First-principles data

* La4BiSbO4 (P4/nmm), superlattice, 2/2 stacking: MS2 (remark: doubtful) D(E) averaged from about 0.4 eV below to about 0.4 eV above E_F 0.168 states/eV per atom
* Fe2CuNi (P4/mmm): DFT (PBEsol) D(E) averaged from about 0.4 eV below to about 0.4 eV above E_F 0.835 states/eV per atom, spin polarisation of the electronic states near the Fermi level -50.98 %, maximum site-projected spin moment 2.662 μB
* Mo6IrPt (Pm-3), superlattice, 1/1 stacking: DFT (PBEsol) D(E) averaged from about 0.4 eV below to about 0.4 eV above E_F 1.114 states/eV per atom
* ordered Ba1.5Sr0.5Bi (Immm): DFT (r2SCAN) D(E) averaged from about 0.4 eV below to about 0.4 eV above E_F 0.435 states/eV per atom
* ScAu3 (P63/mmc): rev-vdW-DF2 D(E) averaged from about 0.4 eV below to about 0.4 eV above E_F 0.522 states/eV per atom
* ordered SnSSe0.5Te0.5 (P3m1): rSCAN D(E) averaged from about 0.4 eV below to about 0.4 eV above E_F 0.218 states/eV per atom
* TaCo3 (I4/mmm): DFT (PBEsol) D(E) averaged from about 0.4 eV below to about 0.4 eV above E_F 1.163 states/eV per atom, spin polarisation of the electronic states near the Fermi level -30.72 %, maximum site-projected spin moment 0.877 μB
* MnFe3Pt2Ni2 (Amm2): DFT (PBE) D(E) averaged from about 0.4 eV below to about 0.4 eV above E_F 1.008 states/eV per atom, spin polarisation of the electronic states near the Fermi level -30.40 %, maximum site-projected spin moment 3.104 μB
* Fe2Co2PdPtNi2 (Pmmm), superlattice, 1/1 stacking: DFT (PBEsol) D(E) averaged from about 0.4 eV below to about 0.4 eV above E_F 0.827 states/eV per atom, spin polarisation of the electronic states near the Fermi level -48.15 %, maximum site-projected spin moment 2.849 μB
* ordered Hf1.5Zr1.5CN (R3), superlattice, 2/2 stacking: DFT (PBEsol) D(E) averaged from about 0.4 eV below to about 0.4 eV above E_F 0.576 states/eV per atom
* ordered Ta0.5Nb0.5MoAs2 (P-1), superlattice, 2/2 stacking: TPSS D(E) averaged from about 0.4 eV below to about 0.4 eV above E_F 0.553 states/eV per atom
* AuAgSn2 (Pmma): PBE+D3(BJ) D(E) averaged from about 0.4 eV below to about 0.4 eV above E_F 0.352 states/eV per atom
* V3Ni (Pm-3n): DFT (PBEsol) (remark: doubtful) D(E) averaged from about 0.4 eV below to about 0.4 eV above E_F 1.243 states/eV per atom
* CoPt2Cu3 (P3m1): DFT (r2SCAN) D(E) averaged from about 0.4 eV below to about 0.4 eV above E_F 0.548 states/eV per atom, spin polarisation of the electronic states near the Fermi level -40.42 %, maximum site-projected spin moment 2.044 μB
* TiNbSiGe (Pmm2): DFT (PBE) D(E) averaged from about 0.4 eV below to about 0.4 eV above E_F 0.594 states/eV per atom
* C11b tungsten silicide: DFT (PBEsol) D(E) averaged from about 0.4 eV below to about 0.4 eV above E_F 0.123 states/eV per atom
* TiNbCN (P3m1): AM05 D(E) averaged from about 0.4 eV below to about 0.4 eV above E_F 0.300 states/eV per atom
* EuCd2SbAs (P3m1), superlattice, 1/1 stacking: DFT (LDA) D(E) averaged from about 0.4 eV below to about 0.4 eV above E_F 0.551 states/eV per atom, spin polarisation of the electronic states near the Fermi level 74.89 %, maximum site-projected spin moment 6.771 μB
* Si3Ge3Sn2 (Pm), 1 + 1 superlattice: rSCAN D(E) averaged from about 0.4 eV below to about 0.4 eV above E_F 0.077 states/eV per atom
* V2CAs MAX phase: WC D(E) averaged from about 0.4 eV below to about 0.4 eV above E_F 0.580 states/eV per atom
* ordered Mo0.5W0.5B2 (P-6m2), superlattice, 2/2 stacking: PW91 D(E) averaged from about 0.4 eV below to about 0.4 eV above E_F 0.267 states/eV per atom
* half-Heusler MgCuSb: SCAN D(E) averaged from about 0.4 eV below to about 0.4 eV above E_F 0.127 states/eV per atom
* ordered TaNbCTe0.5S0.5 (Pmm2), superlattice, 1/1 stacking: rVV10 D(E) averaged from about 0.4 eV below to about 0.4 eV above E_F 0.427 states/eV per atom
* SnPbSi2CGe3 (Pm), superlattice, 2/2 stacking: DFT (PBEsol) (remark: doubtful) D(E) averaged from about 0.4 eV below to about 0.4 eV above E_F 0.217 states/eV per atom